First-principles data

| compound | theory | Ti-Si distance (new bond in the first product) [Å] | Ti-Si Mayer bond order (new bond in the first product) | Hirshfeld charge on the Ti in the first product [e] | H-F distance (new bond in the second product) [Å] | H-F Mayer bond order (new bond in the second product) |
|---|---|---|---|---|---|---|
| silylation channel of the gas-phase TiF4 + SiHCl3 reaction leading to Ti(SiCl3)F3 + HF | ωB97X-D3(BJ) | 2.53 | 0.92 | 0.65 | 0.93 | 0.97 |